DFT results

r2SCAN+rVV10 run on monoclinic P21/c Hf0.5Zr0.5O2 doped with 6.25% Ge on the cation sites, coherent with the (111) plane of the polar phase at 0% biaxial strain, in its own most stable orientation, one SQS supercell (Hf15Zr15Ge2O64) (remark: the monoclinic phase is strongly distorted) finished: effective coordination number of Ge = 5.5, mean bond length of Ge = 1.920 Å, effective coordination number of Hf = 6.2, mean bond length of Hf = 2.117 Å, effective coordination number of Zr = 6.1, mean bond length of Zr = 2.119 Å